crystal  system  theory  remark  adsorption energy of the intact molecule, negative when bound [eV]
Cu$_2$O(100) with 5.6 bridging OH per 100 Å² (model for the native oxide on copper)  H2O adsorbed on a full inhibitor layer of bis(dimethylamino)dimethylsilane (bound by SiMe2(NMe2)2 + H* → SiC4H12N* + C2H7N; 1.4 per nm²), A = 1.43 nm² per cell  rev-vdW-DF2//r²SCAN+rVV10  r2SCAN+rVV10 missed its lab check on layers' densities and losses  -0.55
bare W(110) surface  (cyclopentadienyl)tris(dimethylamido)hafnium adsorbed on a full inhibitor layer of CF3COOH (bound by CF3COOH → C2OF3* + O* + ½ H2; 3.4 per nm²), less one molecule per cell,, A = 1.48 nm² per cell  rev-vdW-DF2//r²SCAN+rVV10  not checked against measurements  -1.22
amorphous SiO$_2$ surface with an OH density of 4.1 nm⁻²  GeCl4 adsorbed, A = 1.45 nm² per cell  optB88-vdW//r²SCAN+rVV10  not checked against measurements; one patch of a glass that a learned potential made; the reference surface relaxed to a lower form; the slab has a lower form  -0.81
amorphous RuO$_2$ film on Ru(0001) bearing 3.8 OH/nm² (model of the native oxide on Ru)  MoCl5 adsorbed on a full inhibitor layer of bis(dimethylamino)dimethylsilane (bound by SiMe2(NMe2)2 + H* → SiC4H12N* + C2H7N; 1.9 per nm²), A = 1.57 nm² per cell  rev-vdW-DF2//r²SCAN+rVV10  not checked against measurements; its electronic state is in doubt; one patch of a glass that a learned potential made; the adsorbed precursor is ionized, so this holds only at about one per cell  -0.80
bare Mo(110) surface  MoOF4 adsorbed on a full inhibitor layer of (dimethylamino)trimethylsilane (bound by SiMe3(NMe2) → SiC5H14N* + ½ H2; 2.0 per nm²), less one molecule per cell,, A = 1.54 nm² per cell  optB88-vdW//r²SCAN+rVV10  not checked against measurements  -3.95
bare TiN(100)  tetrakis(dimethylamido)molybdenum adsorbed on a full inhibitor layer of aniline (bound by aniline → C6H6N* + ½ H2; 4.5 per nm²), less one molecule per cell,, 1.78 nm² cell  optB88-vdW//r²SCAN+rVV10  not checked against measurements  -1.07
Si-H/NH-terminated β-Si$_3$N$_4$(0001) (6.0 and 6.0 nm⁻², respectively)  RuO4 adsorbed, A = 1.50 nm² per cell  HSE06-D3(BJ)//r²SCAN+rVV10  not checked against measurements; an electron probably moves on adsorption  -0.53
bare Cu(111)  tricarbonyl(trimethylenemethane)ruthenium adsorbed on a full inhibitor layer of ethanethiol (bound by EtSH → C2H5S* + ½ H2; 6.1 per nm²), 1.48 nm² cell  rev-vdW-DF2//r²SCAN+rVV10  not checked against measurements  -0.26
amorphous Ta$_2$O$_5$ surface with an OH density of 4.7 nm⁻²  dimethylbis(methylcyclopentadienyl)hafnium adsorbed, A = 1.27 nm² per cell  optB88-vdW//r²SCAN+rVV10  not checked against measurements; one patch of a glass that a learned potential made; the slab has a lower form  -1.59
bare Co(0001) surface  tricarbonyl(trimethylenemethane)ruthenium adsorbed on a full inhibitor layer of acetic acid (bound by AcOH → C2H3O2* + ½ H2; 6.8 per nm²), A = 1.47 nm² per cell  r²SCAN+rVV10  not checked against measurements  -0.33
amorphous Al$_2$O$_3$ surface with an OH density of 7.2 nm⁻²  tris(dimethylamino)(methyl)silane adsorbed, A = 1.11 nm² per cell  r²SCAN+rVV10  not checked against measurements; one patch of a glass that a learned potential made; the slab has a lower form  -1.18
bare Ru(0001) surface  RuO4 adsorbed on a full inhibitor layer of hexanethiol (bound by HexSH → C6H13S* + ½ H2; 5.7 per nm²), less one molecule per cell,, A = 1.57 nm² per cell  rev-vdW-DF2//r²SCAN+rVV10  not checked against measurements  -3.62
bare C54 TiSi$_2$(001) surface  MoO2Cl2 adsorbed on a full inhibitor layer of (dimethylamino)trimethylsilane (bound by SiMe3(NMe2) → SiC3H9* + C2H6N*; 1.3 per nm²), A = 1.57 nm² per cell  r²SCAN+rVV10  not checked against measurements; the slab has a lower form  -4.90
a-WO$_3$ surface (4.1 OH nm⁻²) representing the native oxide of tungsten  MoO2Cl2 adsorbed on a full inhibitor layer of ethanol (bound by EtOH + OH* → C2H5O* + H2O; 3.4 per nm²), less one molecule per cell,, A = 1.46 nm² per cell  rev-vdW-DF2//r²SCAN+rVV10  not checked against measurements; one patch of a glass that a learned potential made  -0.56
native oxide of Co metal (wurtzite CoO(0001) model, 5.7 bridging OH groups per nm²)  MoCl5 adsorbed on a full inhibitor layer of acetylacetone (enol) (bound by Hacac + OH* → C5H7O2* + H2O; 2.8 per nm²), less one molecule per cell,, A = 1.40 nm² per cell  rev-vdW-DF2//r²SCAN+rVV10  not checked against measurements; a surface atom is drawn up, over an unknown barrier; includes a rearrangement of the surface; its electronic state is in doubt; this method nearly closes the oxide's gap  -4.06
bare Pt(111)  HfI4 adsorbed, 1.07 nm² cell  RPBE//r²SCAN+rVV10  not checked against measurements; its electronic state is in doubt  -1.37
amorphous InGaZnO$_4$ surface with an OH density of 6.9 nm⁻²  tetrakis(dimethylamido)hafnium adsorbed on a full inhibitor layer of (dimethylamino)trimethylsilane (bound by SiMe3(NMe2) + H* → SiC3H9* + C2H7N; 3.4 per nm²), A = 1.16 nm² per cell  optB88-vdW//r²SCAN+rVV10  not checked against measurements; one patch of a glass that a learned potential made; the slab has a lower form  -0.86
amorphous HfO$_2$ surface with an OH density of 6.7 nm⁻²  tetrakis(ethylmethylamido)hafnium adsorbed on a full inhibitor layer of (dimethylamino)trimethylsilane (bound by SiMe3(NMe2) + H* → SiC3H9* + C2H7N; 2.5 per nm²), A = 1.19 nm² per cell  HSE06-D3(BJ)//r²SCAN+rVV10  not checked against measurements; one patch of a glass that a learned potential made  -1.08
amorphous MoO$_3$ surface bearing 4.1 OH groups per square nanometer, a model of the native oxide on Mo metal  butanal adsorbed, A = 1.46 nm² per cell  optB88-vdW//r²SCAN+rVV10  not checked against measurements; one patch of a glass that a learned potential made  -1.16